Computed values

Ca₃ZnGe₃ (C2/m) by r2SCAN -> rigidity modulus 40.2 GPa, E 96.7 GPa, negative ratio of transverse to axial strain 0.20, D_calc 4.19 g/cm3, bulk modulus 54.3 GPa, universal elastic anisotropy index 0.11
CoFeSe₄ (P2/m) by r²SCAN+rVV10 -> rigidity modulus 21.9 GPa, E 57.4 GPa, negative ratio of transverse to axial strain 0.31, D_calc 6.42 g/cm3, bulk modulus 44.0 GPa, universal elastic anisotropy index 2.5
RhIr2 (I4/mmm) by r2SCAN -> rigidity modulus 214 GPa, E 531 GPa, negative ratio of transverse to axial strain 0.24, D_calc 19.2 g/cm3, bulk modulus 345 GPa, universal elastic anisotropy index 0.17
Cu₂SbAs (Amm2) by r2SCAN -> rigidity modulus 21.8 GPa, E 59.6 GPa, negative ratio of transverse to axial strain 0.37, D_calc 6.99 g/cm3, bulk modulus 73.7 GPa, universal elastic anisotropy index 1.7
C₁₂H₃₄Gd₂N₂O₂₆P₄ (P-1) by r²SCAN+rVV10 -> rigidity modulus 16.0 GPa, E 41.0 GPa, negative ratio of transverse to axial strain 0.28, D_calc 2.39 g/cm3, bulk modulus 30.4 GPa, universal elastic anisotropy index 1.2
BaSn (I4₁/amd) by r2SCAN -> rigidity modulus 16.6 GPa, E 41.5 GPa, negative ratio of transverse to axial strain 0.25, D_calc 5.28 g/cm3, bulk modulus 27.9 GPa, universal elastic anisotropy index 0.51
SnNb₅Se₈ (C2/m) by r2SCAN -> rigidity modulus 33.5 GPa, E 86.9 GPa, negative ratio of transverse to axial strain 0.30, D_calc 6.87 g/cm3, bulk modulus 70.6 GPa, universal elastic anisotropy index 1.1
LaCoIr₂Al₄ (R-3m) by r2SCAN -> rigidity modulus 71.3 GPa, E 179 GPa, negative ratio of transverse to axial strain 0.26, D_calc 8.47 g/cm3, bulk modulus 118 GPa, universal elastic anisotropy index 0.74
KNaCuSi₄O₁₀ (P-1) by r2SCAN -> rigidity modulus 30.4 GPa, E 75.6 GPa, negative ratio of transverse to axial strain 0.24, D_calc 2.90 g/cm3, bulk modulus 35.9 GPa, universal elastic anisotropy index 2.6 [experimental value: density = 2.75 g/cm³ (litidionite, triclinic)]
YScPt₆ (P4/mmm) by r2SCAN -> rigidity modulus 83.5 GPa, E 220 GPa, negative ratio of transverse to axial strain 0.32, D_calc 16.4 g/cm3, bulk modulus 200 GPa, universal elastic anisotropy index 0.23
BaY₂O₂ (I4/mmm) by r²SCAN+rVV10 -> rigidity modulus 18.8 GPa, E 48.0 GPa, negative ratio of transverse to axial strain 0.28, D_calc 4.01 g/cm3, bulk modulus 35.6 GPa, universal elastic anisotropy index 3.7
PdAu₃Zn (P-1) by r2SCAN -> rigidity modulus 20.2 GPa, E 58.0 GPa, negative ratio of transverse to axial strain 0.44, D_calc 15.6 g/cm3, bulk modulus 151 GPa, universal elastic anisotropy index 4.5